Ge3N4 [Pnma] was studied in hybrid DFT (HSE06), where its computed least direct gap equals 3.05 eV. Within DFT (r2SCAN), Mg2Cr5C3 [P21/m] is found to have a volume of 11.6 Å³/atom. Within r²SCAN+rVV10, Mg5P2Te2 [P21/m] is found to have a net moment of 0.00 μB/atom. Within DFT (r2SCAN), Y3VAl12C12 [P-3m1] is found to have an energy of formation of -0.36 eV/atom.